Calculated properties

## PbSn(BO₃)₂ in R3̄
HSE06 results
theoretical energy band gap: 4.9 eV

## Li₂TiO₃ in Imm2
HSE06 results
theoretical energy band gap: 4.3 eV